Calculated properties

We ran Boltzmann equation in r2SCAN on ordered MgTe0.25Se0.5S0.25 (No. 115) and found that its share of the lattice thermal conductivity that is tunnelling between modes at 300 K by the Boltzmann equation in r2SCAN is 0.66 %, its ratio of the best direction's lattice thermal conductivity to the worst's at 300 K by the Boltzmann equation in r2SCAN is 1.80, its lattice thermal conductivity in its worst direction at 300 K by the Boltzmann equation in r2SCAN is 6.86 W/(m K), its mean width of the phonons, as a share of their frequency, at 300 K by the Boltzmann equation in r2SCAN is 0.79 % and its mean lattice thermal conductivity at 300 K by the Boltzmann equation in r2SCAN is 10.52 W/(m K). We ran DFT-r2SCAN on Sc2Zr5O13 (No. 146) and found that its shear modulus is 100 GPa and its Young's modulus is 259 GPa. We ran DFT-HSE06 on Cu2MgSnSe4 (No. 82) and found that its volume is 24 Å³/atom. When the (201) surface of SmPtGe (Pnma) is calculated with DFT-r2SCAN, the surface energy is 1.3 J/m2. We ran DFT-HSE06 on NiWO4 (P2/c) (remark: without scattering by spins) and found that its lattice thermal conductivity along a at 300 K by the Boltzmann equation in HSE06 is 7.14 W/(m K), its lattice thermal conductivity along b at 300 K by the Boltzmann equation in HSE06 is 5.68 W/(m K), its lattice thermal conductivity along c at 300 K by the Boltzmann equation in HSE06 is 10.50 W/(m K), its mean lattice thermal conductivity with one isotope of each element at 300 K by the Boltzmann equation in HSE06 is 7.83 W/(m K) and its lattice thermal conductivity in its best direction at 300 K by the Boltzmann equation in HSE06 is 10.50 W/(m K). When ScGaO3 (P63cm) is calculated with DFT-r2SCAN, the magnetic moment is 0.0 μB/atom. We ran DFT-r2SCAN on CoAsS (No. 198) and found that its theoretical least direct gap is 1.41 eV. We ran DFT-r2SCAN on Ag2CuSbSe4 (I-42m) and found that its magnetic moment is 0.0 μB/atom. We ran AMSET without the carriers' screening of phonons (r2SCAN's bands fitted to HSE06's, with spin-orbit coupling) on Sr3Al2P4 (C2/c) and found that its share of polar phonons in the pure crystal's scattering of holes at 600 K is 98 %, its ratio of the best axis's peak power factor with holes at 600 K by AMSET to the worst axis's at that doping is 6.4, its peak power factor with holes at 600 K by AMSET along the best axis is 8.5 μW/(cm K²), its conductivity with 10¹⁹ holes per cm³ at 600 K by AMSET is 25 S/cm and its mobility with 10¹⁹ holes per cm³ at 600 K by AMSET is 15 cm²/(V s). When the (310) surface of Hf3C2O (C2/m) is calculated with DFT-PBEsol, the work function is 2.7 eV. We ran strained cells' levels (r2SCAN, without spin-orbit coupling) on Ag2GaBTe4 (No. 82) and found that its electrons' deformation potential is 6.8 eV. When Mg2VRh5B2 (No. 127) is calculated with DFT-PBEsol, the volume is 13 Å³/atom. When YGaN2 (No. 26) is calculated with Boltzmann equation in the hybrid HSE06, the share of the lattice thermal conductivity that is tunnelling between modes at 300 K by the Boltzmann equation in HSE06 is 0.96 %, the ratio of the best direction's lattice thermal conductivity to the worst's at 300 K by the Boltzmann equation in HSE06 is 1.67, the lattice thermal conductivity in its worst direction at 300 K by the Boltzmann equation in HSE06 is 12.51 W/(m K), the mean width of the phonons, as a share of their frequency, at 300 K by the Boltzmann equation in HSE06 is 1.35 % and the mean lattice thermal conductivity in HSE06 at 300 K is 18.1 W/(m K). When Fe5Pt3 (No. 65) is calculated with DFT-r2SCAN, the magnetic moment is 2.1 μB/atom. We ran G0W0 with spin-orbit coupling on Mg2Ge3O8 (No. 186) and found that its theoretical band gap is 5.8 eV. When TiNb4Mo3 (12-38) (No. 166) is calculated with DFT-PBEsol, the surface energy is 2.9 J/m2.